| crystal | system | method | remark | Bader charge of O (ground state) [e] | Bader charge of O (with the core hole, counting its charge) [e] |
|---|---|---|---|---|---|
| hydroxylated monoclinic HfO2(-111), with 2.3 terminal OH and 2.3 bridging OH per nm² | surface O atom (bonded to H and Hf, and to S of the adsorbate; accepting an H bond from O; 0.1 Å above the adsorbate-free surface's top heavy atom) beside intact adsorbed SF4, coverage 0.76 per nm² | r²SCAN on r²SCAN+rVV10 geometries | partly dissociated, with a bond stretched by over 18%; at best metastable, as a reacted form is lower | -1.20 | -0.78 |